DFT (r2SCAN) gives an O atom (bonded to 2 In and 2 Zn; 2.98 Å from the defect) at interstitial H (charge +1; as a hydroxyl; nearest metals In at 2.6 Å, In at 2.6 Å, Zn at 2.8 Å, In at 2.8 Å and Zn at 3.0 Å) in a-InGaZnO4 (low density, 4.75 g/cc) (remark: such values missed their lab check; a learned potential made the glass) a NQCC C_Q for ¹⁷O of -1.73 MHz and an EFG tensor asymmetry of 0.46.

DFT (r2SCAN) gives an O atom (bonded to 1 In and 2 Ga at 1.86 to 2.17 Å) in non-crystalline In–Ga–Zn oxide with [In]:[Ga]:[Zn] = 2:2:1 (no defects, quench #8) (remark: such values missed their lab check; a learned potential made the glass) a NQCC C_Q for ¹⁷O of 5.60 MHz and an EFG tensor asymmetry of 0.14.